Q: What does OFR2 give for CGa₂S in I4̄2d?
A: The heat of formation is -0.28 eV/atom.

Q: What does DFT (r2SCAN) give for AuCa₂Pd in Fm3̄m?
A: The heat of formation is -0.75 eV/atom.

Task: estimate the DFT (r2SCAN) result for BaSe₃ in Pc (remark: doubtful: it relaxed to a cell whose proportions differ from the given one's by over 8%).
Answer: heat of formation -1.20 eV/atom

Q: What does MACE-MPA-0 (machine-learned potential) give for Cr₂InS₃Sc₆ in C2/m (remark: not the ground state)?
A: The heat of formation is -0.78 eV/atom.

Task: estimate the DFT (LDA) result for Zr2RhHg in P4/mmm.
Answer: heat of formation -0.58 eV/atom

Task: estimate the optPBE-vdW result for Au₃Ni₃Pd₂ in C222.
Answer: heat of formation 0.06 eV/atom

Task: estimate the SCAN result for LiNaSe in R3̄m (remark: doubtful: it includes the strain energy of another functional's geometry).
Answer: heat of formation -1.19 eV/atom

Task: estimate the PET-MAD-S 1.6+D3(BJ) (machine-learned potential) result for Te4AsP3Cl4 in P3m1 (remark: doubtful: it relaxed to a cell whose proportions differ from the given one's by over 8%).
Answer: heat of formation -0.27 eV/atom